crystal & symmetry & system & method & remark & result \\
\hline
Ca1 Si1 Sr1 & F$\bar{4}$3m, no. 216 & - & PET-MAD-S 1.6+D3(BJ) (machine-learned potential) & - & Voigt–Reuss–Hill shear modulus 23.73 GPa; Hill Young's modulus E$_H$ 58.59 GPa; elastic constant C$_{11}$ 85.06 GPa; elastic constant C$_{12}$ 12.68 GPa; elastic constant C$_{44}$ 17.77 GPa; Poisson's ratio ν$_H$ in the Hill approximation 0.235 \\
Ge1 Na2 S3 Se1 Zn1 & Cm, no. 8 & - & DFT (LDA) & - & hole conductivity effective mass (directional harmonic mean) 1.003 m0 \\
Gd1 H6 Rh1 & R$\bar{3}$m, no. 166 & - & PBEsol+U+SOC & - & magnetic moment 0.87 μ_B/atom \\
C1 Si5 & P3m1, no. 156 & ε$_{biax}$ = -1.6% in the (0001) plane & Tersoff (force field) & - & energy relative to the unstrained structure 6.307 meV/atom; avg. in-plane stress (+ = tension) -3.946 GPa \\
ordered Mg$_{0.5}$Cd$_{0.5}$O & R$\bar{3}$m, no. 166 & ε$_{biax}$ = +1% in the (0001) plane & MS2 & - & energy relative to the unstrained structure 1.750 meV/atom; avg. in-plane stress (+ = tension) 2.763 GPa \\
Ca1 Y3 & P4/mmm, no. 123 & - & SCAN & - & atomic volume 35.2 Å3/atom \\
Ca4 I2 S1 Te1 & P2/m, no. 10 & fixed Ba$_4$TeSI$_2$ cell & DFT-HSE06 & - & DOS within ~0.2 eV of E$_F$ 0.357 states/eV per atom \\
GeSbTe3 & R3m & -2.4% uniaxial strain along [1-100] & DFT (LDA) & - & DOS within ~0.2 eV of E$_F$ 0.510 states/eV per atom; energy relative to the unstrained structure 2.073 meV/atom; uniaxial stress (tension positive) -0.840 GPa \\
Mg1 Te6 Zn5 & P3m1, no. 156 & ε$_{biax}$ = +0.8% in the (10$\bar{1}$0) plane & DFT-r2SCAN & - & unit cell dimension c 21.65 Å; mass per unit volume 5.204 g/cc; mean nearest-neighbour distance 2.667 Å; minimum first-shell distance around Zn 2.656 Å; longest Zn bond length in the first coordination shell 2.676 Å; lattice strain perpendicular to the (10$\bar{1}$0) planes -0.604 % \\
C2 P1 Sb1 Ti4 & P$\bar{6}$m2, no. 187 & - & DFT-PBEsol & - & E$_f$ -0.95 eV per atom \\
Al1 B3 Ga2 N2 Sb4 & Cm, no. 8 & - & PET-MAD-S 1.6 (machine-learned potential) & - & E$_f$ 0.10 eV per atom \\
NaLi3Se2 & P-4m2 & - & PBEsol+D3 & - & Voigt–Reuss–Hill shear modulus 19.87 GPa; Hill Young's modulus E$_H$ 50.26 GPa; elastic constant C$_{11}$ 65.38 GPa; elastic constant C$_{12}$ 20.65 GPa; elastic constant C$_{13}$ 20.63 GPa \\
Ti4AgAl5 & P4/mmm & - & DFT-PBEsol & - & elastic constant C$_{33}$ 156.3 GPa; elastic constant C$_{44}$ 98.60 GPa; Poisson's ratio ν$_H$ in the Hill approximation 0.281; polycrystalline P-wave velocity 6.630 km s⁻¹; transverse sound velocity v$_t$ of the polycrystalline aggregate 3.659 km s⁻¹; θ$_D$ from elastic constants 483.6 K \\
Ba1 In1 N1 & P4/nmm, no. 129 & - & DFT-r2SCAN & without LO-TO splitting & top zone-centre optical mode 573 cm-1 \\
B1 titanium(IV) carbide & - & [110] axis strained by +1.5%, remaining dimensions unchanged & PET-OMat-S (machine-learned potential) & - & lowest optical phonon frequency at Γ (imaginary shown as negative) 441.9 cm-1 \\
Al1 C1 La1 O1 & R$\bar{3}$m, no. 166 & - & DFT-r2SCAN & - & atomic volume 15.4 Å3/atom \\